Calculations on Al2InGaO6 (R3) (+1% biaxial strain in the (0001) plane) with DFT (PBE) yield a lattice constant a of 5.120 Å, a lattice constant c of 13.41 Å, a density of 5.474 g/cm³, a mean distance to the nearest neighbour of 1.937 Å, a shortest distance from Al to its first shell of neighbours of 1.899 Å and a longest distance from Al to its first shell of neighbours of 2.023 Å.